Computed values

We ran r2SCAN+rVV10 on Y2ZnMnO6 (C2/m) and found that its largest spin moment on one atom is 2.622 μB. When the (001) face of ScCo4Sn2Ge4 (I-42m) (12.4 Å slab) is calculated with MS0 (remark: doubtful: it includes the strain energy of another functional's geometry), the surface energy is 1.43 J/m2. When the (010) surface of Cd3S2Te (Fdd2) (6.4 Å film) is calculated with HISS+SOC, the calculated band gap is 2.89 eV. We ran HSE06 on the (100) face of SrCo2GeN (Cmcm) (5.8 Å slab) and found that its work function is 3.69 eV. When the (100) surface of HfCoSi (I4/mmm) (9.2 Å film) is calculated with r2SCAN+rVV10, the work function is 4.28 eV. We ran LDA on K3Cd3OCl8 (P1) (far pair) and found that its net spin moment of the cell is 1.998 μB and its largest spin moment on one atom is 0.616 μB. When Sr3Ru4Sn4 (I-43m) is calculated with LDA, the density of states within about 0.4 eV of the Fermi level is 0.681 states/eV per atom. We ran PBEsol on Sr3MgAl8 (R3m) and found that its density of states within about 0.4 eV of the Fermi level is 0.550 states/eV per atom. When Ir2Ni10CuAu3 (Pmmm) is calculated with PBEsol, the energy of formation is 0.12 eV/atom. We ran HSE06 on Te substituting for Sb (Te_Sb) (site 1 of 2) in Ga4PAs2Sb (P3m1) (substituted fraction x = 1/6) and found that its substitution energy is 0.44 eV. When the (101) face of Y5Sc4Rh4 (I4/m) (3.9 Å slab) is calculated with r2SCAN, the surface energy is 1.10 J/m2. When the (001) face of ScAgSe2 (P212121) (13.1 Å slab) is calculated with LDA, the surface energy is 0.58 J/m2.